DFT results

crystal  symmetry  functional  result
triclinic C11H16ClNO2  No. 2  r2SCAN+rVV10  elastic modulus c24 -1.4 GPa; elastic modulus c25 0.4 GPa; elastic modulus c26 -3.7 GPa; elastic modulus c34 0.3 GPa; elastic modulus c35 1.4 GPa; elastic modulus c36 -4.3 GPa
tetragonal HPSrZn  No. 129  r²SCAN  number of electrons in occupied 3d states per Zn atom 10; occupied Zn 3d band center relative to the valence band maximum -7.19 eV; number of electrons in occupied 3p states per P atom 4.8; occupied P 3p band center relative to the valence band maximum -2.40 eV; number of electrons in occupied 1s states per H atom 1.6; occupied H 1s band center relative to the valence band maximum -2.45 eV